Crystal, Symmetry, System, Theory, Remark, Result, experiment
Rh3Cu, I4/mmm, "(100) surface, 7.5 Å film", HSE06 hybrid DFT, -, calculated E_gap 0.00 eV, -
V8Pt, I4/mmm, -, PET-OMat-S (machine-learned potential), -, lowest zone-centre optic mode frequency (negative when imaginary) 123.7 1/cm, -
tetragonal Co8 Ir1 (001), "I4/mmm, no. 139", t_film = 7.0 Å, DFT (PBEsol), -, net magnetization 1.62 μB/atom, -
orthorhombic Br2 Li5 N1, "Immm, no. 71", "Se_Br center, 1 of 8 replaced", B1WC, -, calculated max. energy gap near EF 2.388 eV; calculated highest occupied to lowest unoccupied eigenvalue gap 0.548 eV; net magnetic moment of the simulation cell (spin only) 1 Bohr magnetons; largest local spin magnetic moment μ_spin 0.362 Bohr magnetons, -
tetragonal As2 Ba1 Fe1 Mn1 (100), "I-4m2, no. 119", t_film = 7.9 Å, HSE06 hybrid DFT, -, DOS near EF (about ±0.2 eV) 0.202 states/eV per atom; largest local spin magnetic moment μ_spin 4.243 Bohr magnetons, -
Pb1 Se1 Te1 Zn1, -, "In_Pb center in a sheet, 1 of 9 replaced", r2SCAN meta-GGA, doubtful, E_vac − E_CBM 5.27 eV, -
triclinic As1 Ga1 S3 Se1, "P1, no. 1", -, HSE06 hybrid DFT, -, calculated max. energy gap near EF 2.498 eV; calculated highest occupied to lowest unoccupied eigenvalue gap 2.498 eV, -
hexagonal Pd2Ge, "P-62m, no. 189", -, r2SCAN meta-GGA, -, a 6.675 angstrom; unit-cell edge length c 3.508 angstrom, "a = 6.712, c = 3.408 Å (Fe2P type)"
Cs2KMoF6, Fm-3m, -, r2SCAN meta-GGA, -, calculated max. energy gap near EF 3.045 eV; calculated highest occupied to lowest unoccupied eigenvalue gap 3.045 eV, -
tetragonal Rh2 Sn1 Y1, "P4/mmm, no. 123", "neutral Y_Sn center, cell size N_atoms = 32", r2SCAN meta-GGA, -, average nearest-neighbor outward relaxation at the defect site 0.060 angstrom; max. displacement of host atoms 0.173 angstrom, -
tetragonal Mg2 Si1 Sn1 Sr1, "I4mm, no. 107", "Ge_Sn center, 1 of 5 replaced", MACE-MPA-0 (machine-learned potential), -, substitution energy E_sub -0.07 eV, -
orthorhombic Pt1 Ta8, "Fmmm, no. 69", "W_Ta center (next to 8 Ta), 1 of 32 replaced", DFT (PBEsol), -, DOS near EF (about ±0.4 eV) 0.850 states/eV per atom, -
orthorhombic Hg1 La1 Mg1 Pd2, "F222, no. 22", -, DFT (PBEsol), -, DOS near EF (about ±0.4 eV) 0.524 states/eV per atom, -
monoclinic Ba1 Cu4 P2 (110), "C2/m, no. 12", t_film = 7.6 Å, HSE06 hybrid DFT, doubtful: it includes the strain energy of another functional's geometry, E_surf 0.74 J m⁻², -
trigonal Se3 Te3 Ti1 Zr2, "P3m1, no. 156", "As_Se center (site 3 of 3), 1 of 12 replaced", HSE06+D3(BJ), -, DOS near EF (about ±0.4 eV) 0.166 states/eV per atom, -
orthorhombic Co3 Cu1, "Pmmn, no. 59", -, DFT (PBEsol), -, DOS near EF (about ±0.4 eV) 1.009 states/eV per atom; spin polarisation near the Fermi level -66.76 %; Voigt–Reuss–Hill shear modulus 94.85 GPa; modulus of elasticity (Hill average) 249.0 GPa; highest zone-center phonon frequency of the computed cell 296.8 1/cm; largest local spin magnetic moment μ_spin 1.677 Bohr magnetons, -
MoPt3Cu2, P4/mmm, -, SevenNet-0 (machine-learned potential), -, bulk modulus 225 GPa, -
tetragonal Cu2 Li1 Se4 Ta1, "P-42m, no. 111", -, HSE06 hybrid DFT, -, ΔHf -0.84 eV/atom, -
CrAl8, I4/mmm, "neutral Al vacancy (next to 10 Al and 2 Cr), 27-atom cell", r2SCAN meta-GGA, doubtful, spin polarisation near the Fermi level 6.09 %; net magnetic moment of the simulation cell (spin only) 9.173 Bohr magnetons, -
tetragonal B2 Fe2 Pd1, "P4/mbm, no. 127", -, DFT (PBEsol), -, bulk modulus 243 GPa, -
monoclinic Bi2 Sb4 Se1 Te8, "Cm, no. 8", "sheet, 2-layer stack", r2SCAN+D3(BJ), doubtful, E_vac − E_CBM 4.24 eV, -
VHfNbC3, P3m1, -, r2SCAN meta-GGA, -, a 3.147 angstrom; unit-cell edge length c 7.600 angstrom, -
Ba5V5O14, P-3m1, "Bi substituting for V (site 2 of 3), 1 in 5", r2SCAN meta-GGA, doubtful, substitution energy E_sub 4.89 eV, -
triclinic Hf1 In4 O12 Sn2, "P1, no. 1", -, DSH, -, median optical transition energy E_med 11.17 eV, -